## LaGe2NbO8 in No. 119
SevenNet-0 (machine-learned potential) results
elastic constant C44: 35.09 GPa
highest zone-centre vibration of the computed cell: 812.2 cm⁻¹
Poisson's ratio (Hill average): 0.360
longitudinal speed of sound in a polycrystal: 6.462 km/s
transverse speed of sound in a polycrystal: 3.018 km/s
elastic Debye temperature: 428.9 K

## Pb3S2Se in No. 164
DFT-PBEsol results
elastic constant C44: 50.29 GPa
Poisson's ratio (Hill average): 0.266
longitudinal speed of sound in a polycrystal: 3.550 km/s
transverse speed of sound in a polycrystal: 2.003 km/s
elastic Debye temperature: 222.7 K

## ordered Ta0.25Nb0.75N in No. 187
MACE-MPA-0 (machine-learned potential) results
elastic constant C44: 169.7 GPa

## InCu2Sb in No. 187
PET-OMat-S (machine-learned potential) results
elastic constant C44: 41.09 GPa
Poisson's ratio (Hill average): 0.334
longitudinal speed of sound in a polycrystal: 3.926 km/s
transverse speed of sound in a polycrystal: 1.959 km/s
elastic Debye temperature: 244.7 K